Simulation summary

According to DFT-r2SCAN, neutral V(Sr) (12-fold site) in Pd4Sb4Sr3 (Pmmm) (33-atom simulation cell) has a density of states within about 0.4 eV of the Fermi level of 0.353 states/eV per atom.
At the DFT-r2SCAN level, LaPd (Pnma) shows a density of states within about 0.4 eV of the Fermi level of 0.726 states/eV per atom.